Formula, System, Functional, Remark, Result
α-cristobalite SiO2(101) with 4.9 single silanols per nm², "band of the antisymmetric C-H stretch of CH3 bonded to N (the lower in wavenumber of 2 such; 6 modes per cell) at the reacting site after the step O-H* + HfCp(NMe2)3 → O-Hf(NMe2)3* + CpH, 1.6 nm² cell", PBEsol, "not checked against measurements; the product may have lower forms; rough, from few k-points", IR band intensity per simulation cell (sum over both field directions parallel to the surface) 130 km/mol
otherwise H-terminated Si(110), "band of the Si-H stretch of SiH bonded to Ge and two Si (one mode per cell) at the reacting site after the step SiH3CH3(g) → SiH2CH3* + H* (at two bonded surface atoms (bare Ge and bare Ge)), lateral cell size 1.3 nm²", rev-vdW-DF2, not checked against measurements; the product may have lower forms, IR intensity per cell from the dynamic dipole normal to the surface 7.7 km/mol
MgO(111) bearing 13.1 bridging OH per nm², "band of the Hf-O stretch of O bonded to Hf and three Mg (mixed with the Mg-O stretch of O bonded to Hf and three Mg; one mode per cell) at the reacting site after the step O-H* + Hf(NMe2)4 → O-Hf(NMe2)3* + HNMe2, lateral cell size 0.9 nm²", r²SCAN+rVV10, not checked against measurements; the product may have lower forms, IR intensity per cell from the dynamic dipole normal to the surface 140 km/mol
"hydroxylated hexagonal La2O3(0001), with 10.0 OH per nm²", "band of the bend of OH bonded to two La (mixed with the bend of OH bonded to three La; the 2nd highest in wavenumber of 3 such; one mode per cell) at the reacting site before the step O-H* + HfCl4 → O-HfCl3* + HCl, 1.2 nm² cell", PBEsol, not checked against measurements; one of several forms of this termination, IR intensity per cell from the dynamic dipole normal to the surface 49 km/mol
hydroxylated (001) surface of monoclinic HfO2 with 7.6 bridging OH groups per nm², "band of the antisymmetric Hf-O stretch of OH bonded to two Hf (mixed with the antisymmetric Hf-O stretch of O bonded to two Hf and Mo; 2 modes per cell) at the reacting site before the step O-H* + O-MoO2Cl* → (O)2MoO2* + HCl (earlier: MoO2Cl2 binds at O-H and loses Cl as HCl), lateral cell size 1.1 nm²", r²SCAN+rVV10, "not checked against measurements; less sure, as it couples to atoms that were held", IR intensity per cell from the dynamic dipole normal to the surface 8.0 km/mol
uncovered (0001) face of cobalt, "band of the twist of CH2 bonded to C and S (mixed with the rock of CH3 bonded to C; the higher in wavenumber of 2 such; one mode per cell) at the reacting site after the step EtSH → SEt* + H* (EtSH dissociates at a bond to H), lateral cell size 0.8 nm²", r²SCAN+rVV10, not checked against measurements; the product may have lower forms, IR intensity per cell from the dynamic dipole normal to the surface 0.0 km/mol
bare Ta(110), "band of the bend of CH bonded to two C and two Ta (mixed with the C-C stretch of CH bonded to two C and two Ta; the 3rd highest in wavenumber of 9 such; one mode per cell) at the reacting site after the step RuCp2 → Ru(C5H5)* + C5H5*, 1.2 nm² cell", r²SCAN+rVV10, not checked against measurements; the product may have lower forms, IR intensity per cell from the dynamic dipole normal to the surface 0.3 km/mol
uncovered (110) face of molybdenum, "band of the antisymmetric N-H stretch of NH2 bonded to two Mo (one mode per cell) at the reacting site after the step NH3 → NH2* + H* (NH3 dissociates at a bond to H), lateral cell size 1.1 nm²", PBEsol, not checked against measurements; the product may have lower forms, IR intensity per cell from the dynamic dipole normal to the surface 0.1 km/mol
uncovered (110) face of copper, "band of the rock of CH3 bonded to Si (mixed with the antisymmetric Si-C stretch of CH3 bonded to Si; the lower in wavenumber of 2 such; 4 modes per cell) at the reacting site after the step SiMe3(NMe2) → SiMe3* + NMe2*, lateral cell size 1.1 nm²", PBEsol, not checked against measurements; the product may have lower forms, IR intensity per cell from the dynamic dipole normal to the surface 1.3 km/mol
"ruthenium(0001) carrying a quarter monolayer of oxygen in hcp hollows, (2×2)", "band of the antisymmetric C-H stretch of CH3 bonded to Pt (6 modes per cell) at the reacting site after the step Pt(MeCp)Me3 → C9H15Pt* + H* (Pt(MeCp)Me3 dissociates at a C-H bond of the ring's methyl), lateral cell size 1.0 nm²", r²SCAN+rVV10, not checked against measurements; the product may have lower forms, IR intensity per cell from the dynamic dipole normal to the surface 42 km/mol
a-InGaZnO4 with 6.9 surface OH sites per nm², "band of the Hf-O stretch of O bonded to Ga and Hf (mixed with the Ga-O stretch of O bonded to Ga and Hf; one mode per cell) at the reacting site after the step O-H* + HfCl4 → O-HfCl3* + HCl, lateral cell size 1.2 nm²", rev-vdW-DF2, "not checked against measurements; one small patch, and a learned potential made the glass; the product may have lower forms", IR intensity per cell from the dynamic dipole normal to the surface 74 km/mol
clean monoclinic ZrO2(-111) surface, "band of the umbrella of CH3 bonded to Si (3 modes per cell) at the reacting site after the step SiMe3(NMe2) → SiMe3* + NMe2*, lateral cell size 1.3 nm²", rev-vdW-DF2, not checked against measurements; the product may have lower forms, IR intensity per cell from the dynamic dipole normal to the surface 12 km/mol